DFT results

Formula, Symmetry, Theory, Remark, Mixing energy relative to VPt3 and VFe3 in the I4/mmm structure [meV atom⁻¹]
V2Fe5Pt, C222, PBEsol, doubtful: the cell and its end members may not have kept one structure, -17.59